DFT results

formula & space group & case & functional & result \\
\hline
W2Mo2Se7Te & Cm, #8 & -0.75% biaxial strain parallel to (100) & r²SCAN+rVV10 & E(ε) − E(0) 1.688 meV per atom; average in-plane stress (tensile positive) -1.697 GPa \\
2H-WTe2 & P63/mmc & - & GLLB-SC & me* 0.43 m_e \\